[r²SCAN+D3(BJ)-ATM] As4Te2S [R-3m]: volume = 25 Å³ per atom
[PBEsol] BaLaZnNbO₆ [P1]: volume = 13 Å³ per atom
[r2SCAN] Ca₂Ga₂O₅ [Ima2], (001)-plane biaxial strain: +1%: volume = 12 Å³ per atom
[r2SCAN] V4FeTe4 [I4/m]: volume = 21 Å³ per atom